DFT results

Task: estimate the GGA-PBE result for Cu2Nb3S6 (Cm).
Answer: magnetic moment 0.00 μB/atom

Q: What does r²SCAN give for Sr2(HSO4)2(SO4) (P-1)?
A: The electronic permittivity by r2SCAN is 2.52.

Task: estimate the GGA-PBE result for Mg2Cu (Fddd).
Answer: magnetic moment 0.00 μB/atom

Q: What does r2SCAN+rVV10 give for Tl3HgBr5 (I4/mcm)?
A: The magnetic moment is 0.00 μB/atom.

Task: estimate the r²SCAN result for NaTcAs (P4/nmm) (remark: the magnetic order is undecided).
Answer: largest atomic moment 0.72 μB, magnetisation 0.00 T and size of the spin polarisation at Fermi level 0.0 %

Task: estimate the r²SCAN result for YCo3OsB4 (Pc).
Answer: volume 10.8 Å³/atom

Task: estimate the r2SCAN+rVV10 result for Ba3(AsO4)As (R3m).
Answer: calculated band gap 1.46 eV

Q: What does GGA-PBE give for InHfTaO6 (P2_1)?
A: The magnetic moment is 0.00 μB/atom.